bare β-Ga2O3 (010) surface, Al atom (in C4H10Al; bonded to 2 C, and to 2 O of the surface) of reacted AlEt3 (split into C4H10Al (on Ga and O) and C2H5 (on Ga)), surface concentration Γ = 0.73 nm⁻²
functional: r2SCAN+rVV10
remark: the surface is metastable, as it has a lower form; other products may be lower
shortest Al-C bond distance: 1.96 Å
largest bond length d(Al–C): 2.15 Å
smallest r(Al–O) to a substrate atom: 1.76 Å
Al-O bond length to surface (max): 1.82 Å
vertical distance above the highest heavy atom of the adsorbate-free surface: 1.2 Å